First-principles data

At the HSE06 level, AlVO3 [R3c] shows a volume per atom of 9.3 A^3/atom. According to r2SCAN, without spin-orbit coupling, over all directions, magnesium zinc oxide (Mg₂ZnO₃) [Immm] has an effective mass of electrons of 0.33 m₀. According to PBEsol, La₄GeSe₃ [I4/mmm] has a total magnetic moment per atom of 0.00 μB/atom. According to r2SCAN+rVV10, bismuth indium oxide (BiInO₄) [P2/c] has a B0 of 149 GPa.